Calculated properties

F-43m GaSb(110) on P21/c As2Se3(010); r2SCAN+rVV10; work of separation W_sep 0.362 J/m2; shortest interfacial contact distance 2.66 Å; interface dipole 0.0478 eV
GaSe monolayer supported on RuO₂(110); r2SCAN+rVV10 with HSE06 band edges (remark: this method failed a lab check: a barrier's change between two contacts, against spectra); φ_Bn 2.06 eV; φ_Bp 0.926 eV
P-4m2 Ga₂AsP(100) [zincblende (110)] on top of I4mm Pb₂ZrTiO₆(110) [perovskite (100)]; r2SCAN+rVV10; work of separation W_sep 0.880 J/m2; shortest interfacial contact distance 1.87 Å; interface dipole 1.29 eV
rhombohedral V₃Cr (space group #166); r2SCAN meta-GGA; shear modulus μ 74 GPa; Young's modulus (Y) 190 GPa
F-43m CdS(100) contacted by Fm-3m VN(100); r2SCAN+rVV10 with HSE06 band edges (remark: this method failed a lab check: a barrier's change between two metals on one substrate); φ_Bn -0.118 eV; φ_Bp 2.23 eV
InAs/In0.1875Al0.8125As0.5Sb0.5 on InP(001); HSE06 + SOC; conduction band lineup (In₀.₁₈₇₅Al₀.₈₁₂₅As₀.₅Sb₀.₅ measured from InAs) 1.15 eV; valence band lineup (InAs measured from In₀.₁₈₇₅Al₀.₈₁₂₅As₀.₅Sb₀.₅) 0.0356 eV; calculated bandgap of InAs 0.319 eV; calculated bandgap of In₀.₁₈₇₅Al₀.₈₁₂₅As₀.₅Sb₀.₅ 1.50 eV
Fm-3m NaCl(110) on Pnma LaAsTe(001); r2SCAN+rVV10 with HSE06 band edges; valence band lineup (NaCl measured from LaAsTe) -4.29 eV; conduction band lineup (NaCl measured from LaAsTe) 1.94 eV
Fm-3m NaBr(110) on top of R-3m NaErS₂(10-14); r2SCAN+rVV10; work of separation W_sep 0.381 J/m2; shortest interfacial contact distance 2.99 Å; interface dipole -0.321 eV
LiNbO₃(11−20) (lithium niobate type) with a W(110) overlayer; r2SCAN+rVV10; interfacial spacing d 1.40 Å
Fm-3m Pt(110) on C2/m MgV2O6(001); r2SCAN+rVV10; shortest interfacial contact distance 2.02 Å; interface dipole 0.436 eV
R-3c GaF₃(01-12) on top of R-3c InBO₃(10-11); r2SCAN+rVV10 with HSE06 band edges; valence band lineup (GaF₃ measured from InBO₃) -3.28 eV; conduction band lineup (GaF₃ measured from InBO₃) -0.275 eV
Pnma La₂TiO₅(001) on top of Pnma MoO₃(100); r2SCAN+rVV10; work of separation W_sep 0.429 J/m2; shortest interfacial contact distance 2.49 Å; interface dipole -1.39 eV